Calculated properties

DFT (r2SCAN) run on monoclinic MgPt₂TiO₄ (C2/m) finished: volume = 11.5 Å³ per atom
DFT-PBE run on Ti2InB2 (P-6m2) finished: ΔHf = -0.74 eV/atom
DFT (r2SCAN) run on hexagonal Hf₂NbN₃ (P6₃/mmc) finished: density = 12.07 g/cc, atomisation energy per atom = 7.23 eV/atom, DOS(EF) = 0.219 per eV per atom
hybrid DFT (HSE06) run on half-Heusler ScRhTe finished: calculated electronic band gap = 1.07 eV
DFT (r2SCAN) run on orthorhombic MoCrAl₂B₂ (Amm2) finished: density = 5.68 g/cc, formation energy ΔEcp relative to the most competing phases = 31 meV atom⁻¹, atomisation energy per atom = 5.16 eV/atom, DOS(EF) = 0.24 per eV per atom
r2SCAN+rVV10 run on cubic LiAcTe₂ (Fm3̄m) finished: magnetization M = 0.00 μB/atom
PBE (216 sites) run on VV⁰ in 3C-SiC with back Sn+Ge+Ge at (+0.4, −2, −2)% strain finished: D = 1061 MHz, transverse zero-field splitting E = 85.4 MHz, isotropic hyperfine coupling of ¹³C at C1 = 87.4 MHz, b(¹³C) at C1 = 17.5 MHz
RPBE run on Pt/Ni/Ru(0001), 25 °C, 1 Pa (remark: counted from water less hydrogen) finished: ΔE_O = 2.24 eV